| formula | symmetry | system | theory | remark | result |
|---|---|---|---|---|---|
| Mn3SeTe2 | P-3m1 | - | DFT-PBEsol | - | density of states within about 0.2 eV of the Fermi level 0.715 states/eV per atom; spin polarisation near the Fermi level -39.39 %; largest spin moment on one atom 3.942 μB |
| Si2GeO6 | C2, No. 5 | +3% biaxial strain in (001), no Poisson relaxation | DFT-PBE | - | mean distance to the nearest neighbour 1.647 Å; shortest distance from Si to its first shell of neighbours 1.630 Å; longest distance from Si to its first shell of neighbours 1.638 Å |
| ordered Mg0.5Cd0.5HfO3 | R3, No. 146 | - | DFT-PBEsol | - | lattice constant a 5.402 Å; lattice constant c 14.35 Å; density 8.098 g/cm³; mean distance to the nearest neighbour 2.054 Å; shortest distance from Hf to its first shell of neighbours 2.026 Å; longest distance from Hf to its first shell of neighbours 2.145 Å |
| ordered Hf0.5Zr0.5Cl4 | P2, No. 3 | - | PET-OMAD-S+D3(BJ) (machine-learned potential) | - | volume 25.5 Å³ per atom |
| ordered Ga0.5In0.5 | R-3m, No. 166 | - | DFT-PBEsol | - | volume 21.9 Å³ per atom |
| copper scandium gallium oxide (Cu4Sc3GaO8) | P-3m1, No. 164 | - | MACE-MPA-0 (machine-learned potential) | without LO-TO splitting | highest zone-center phonon frequency 712 cm⁻¹ |
| WSSe | P-3m1, No. 164 | - | DFT (LDA) | - | volume 18.2 Å³ per atom |
| molybdenum chromium cobalt boride (MoCr2CoB3) | Cmcm, No. 63 | - | DFT-PBE | - | net magnetic moment 0.00 μB per atom |